Calculated properties

With PBEsol, we obtain for tetragonal MgPd2Pt [P4/mmm] a θD from the mean sound velocity of 303.3 K. Calculations on rhombohedral Y2SbTe [R-3m] with PBEsol yield a θD from the mean sound velocity of 262.0 K. With PET-OMAD-S (machine-learned potential), we obtain for orthorhombic ordered Sn0.125Si0.875 [Amm2] a θD from the mean sound velocity of 440.1 K. Calculations on orthorhombic ordered Hf1.5Ti0.5Sn [Fmm2] with r²SCAN yield a θD from the mean sound velocity of 291.2 K. With PBEsol, we obtain for Cd4MgS5 [R3m] a θD from the mean sound velocity of 233.8 K. Calculations on monoclinic ordered Ga0.4Al0.6P [C2] with PET-OMAD-S (machine-learned potential) yield a θD from the mean sound velocity of 457.2 K. With PBEsol, we obtain for Rb2La2SSe3 [P3m1] a θD from the mean sound velocity of 215.8 K. Calculations on orthorhombic La3PS2 [Immm] with PBEsol yield a θD from the mean sound velocity of 324.6 K. Calculations on monoclinic Mn3HgSTe3 [C2] with PBEsol yield a θD from the mean sound velocity of 153.2 K. With PBEsol, we obtain for monoclinic W5Nb3 [C2] a θD from the mean sound velocity of 353.8 K. Calculations on monoclinic AlGaIn3Sb5 [Cm] with PET-OMat-S+D3(BJ) (machine-learned potential) yield a θD from the mean sound velocity of 203.9 K. With PBEsol, we obtain for tetragonal In3Hg2Li3Te8 [P-4] a θD from the mean sound velocity of 146.4 K. With PBEsol, we obtain for monoclinic HgRb2Br3Cl [Cm] a θD from the mean sound velocity of 124.7 K. Calculations on orthorhombic PtSrO3 [Cmcm] with PBEsol yield a θD from the mean sound velocity of 411.7 K. With PET-OMat-S (machine-learned potential), we obtain for orthorhombic Ba4PBr5 [Immm] a θD from the mean sound velocity of 147.6 K. Calculations on trigonal ordered Mg0.5Hg0.5S [P3m1] with PBEsol yield a θD from the mean sound velocity of 210.0 K.